Simulation summary

Q: What does DFT-r2SCAN give for Pt2Rb3KH4 in P-4m2 (under uniaxial strain of -0.8% in the [100] direction) (remark: without LO-TO splitting)?
A: The maximum zone-center phonon frequency (no LO-TO splitting) is 2014 cm-1.

Task: estimate the MACE-MPA-0 (machine-learned potential) result for VSe (vanadium monoselenide) in P63/mmc (biaxially strained by -1.6% in the (0001) plane) (remark: not the ground state; without LO-TO splitting).
Answer: maximum zone-center phonon frequency (no LO-TO splitting) 204 cm-1

Task: estimate the DFT (LDA) result for Rb2SeF4Br2 in I4/mmm.
Answer: mean atomic volume 23.9 Å³/atom

Task: estimate the DFT-HSE06 result for CdZn5MgTe7 in Cm.
Answer: ρ_calc 5.275 g/cc, mean NN distance 2.681 Å, cell parameter a 31.68 Å, cell length b 4.411 Å, c lattice constant 6.234 Å and conventional unit-cell parameter β 101.3 °

Task: estimate the DFT-HSE06 result for Ge2SSe3 in C2.
Answer: calculated electronic band gap 2.75 eV

Q: What does DFT-r2SCAN give for Co2In2Ge in P-3m1?
A: The ρ_calc is 8.796 g/cc, the mean NN distance is 2.516 Å, the cell parameter a is 4.074 Å, the c lattice constant is 5.517 Å and the ⟨dNN⟩ (In site, 11-fold coordination) is 2.844 Å.

Q: What does DFT-HSE06 give for Ag3ScAs2O8 in C2/m (under uniaxial strain of +3% in the [010] direction)?
A: The calculated electronic band gap is 2.65 eV.

Q: What does MS0 give for ordered Sn0.125Si0.875 in R3m (biaxially strained by -3% in the (0001) plane)?
A: The mean atomic volume is 20.7 Å³/atom.